First-principles data

| formula | symmetry | theory | elastic constant C44 [GPa] | Poisson's ratio (Hill average) | longitudinal speed of sound in a polycrystal [km/s] | transverse speed of sound in a polycrystal [km/s] | elastic Debye temperature [K] |
|---|---|---|---|---|---|---|---|
| tetragonal SrCa2NSb | P4/mmm, tetragonal | PET-MAD-S 1.6+D3(BJ) (machine-learned potential) | 40.22 | 0.181 | 5.440 | 3.394 | 385.5 |